First-principles data

Nb2RuAg [P4/mmm, tetragonal], on the lattice of Nb2RuNi | HISS | density of states within about 0.2 eV of the Fermi level: 0.588 states/eV per atom | mean Fermi velocity: 6.110 10⁵ m/s